orthorhombic Ba2TiSnO6 in Pmm2, orthorhombic by revPBE (remark: doubtful) → hole mass (harmonic mean over directions) 1.166 m_e
monoclinic ordered Ga0.75Al0.25N in Pm, monoclinic by PBE → hole mass (harmonic mean over directions) 0.558 m_e
monoclinic thorium titanate (ThTi2O6) in C2/m, monoclinic by LDA → hole mass (harmonic mean over directions) 1.264 m_e
Ruddlesden-Popper Sr2SnO4 in I4/mmm, -2% biaxial strain in the (001) plane by PBEsol → hole mass (harmonic mean over directions) 1.288 m_e, energy relative to the unstrained cell 9.254 meV/atom, mean in-plane stress, positive in tension -4.990 GPa
quartz-type gallium(III) phosphate, +1.2% (0001) biaxial strain by LDA (remark: doubtful) → hole mass (harmonic mean over directions) 7.761 m_e
rhombohedral K4AlTaCl12 in R-3m, rhombohedral by AM05 → hole mass (harmonic mean over directions) 2.105 m_e
orthorhombic SiMoN2F4 in Amm2, orthorhombic, constrained to the GeMoN2F4 lattice by PBE+D3(BJ) (remark: doubtful) → hole mass (harmonic mean over directions) 1.986 m_e
InGaO3 in R32, -1.5% biaxial strain in the (0001) plane by PBE (remark: doubtful) → hole mass (harmonic mean over directions) 2.391 m_e
trigonal GaAl2B3N6 in P3m1, trigonal, under +1.5% shear between [11-20] and [1-100] by PBEsol → hole mass (harmonic mean over directions) 0.728 m_e, energy relative to the unstrained cell 0.763 meV/atom, shear stress 1.920 GPa
GaIn3O6 in Pm, +1% uniaxial strain along [100] by PBEsol (remark: doubtful) → hole mass (harmonic mean over directions) 2.029 m_e
tetragonal sulfurous anhydride (SO2) in P4_12_12, tetragonal by PBEsol (remark: doubtful) → hole mass (harmonic mean over directions) 1.891 m_e
orthorhombic ordered Hf0.25Zr0.75O2 in Pmmm, orthorhombic, at p = 3 GPa by optB86b-vdW (remark: doubtful) → hole mass (harmonic mean over directions) 0.716 m_e
monoclinic scandium orthotantalate (ScTaO4) in P2_1/c, monoclinic by r²SCAN → hole mass (harmonic mean over directions) 2.519 m_e
NbSe2Br2 in C2/m by PBE → hole mass (harmonic mean over directions) 1.673 m_e
ordered In0.5Ga0.5Se, freestanding sheet by PBEsol+D3 → hole mass (harmonic mean over directions) 3.259 m_e
Sr3V2O8 in R-3m, -1.2% uniaxial strain along [0001] by PBEsol (remark: doubtful) → hole mass (harmonic mean over directions) 2.114 m_e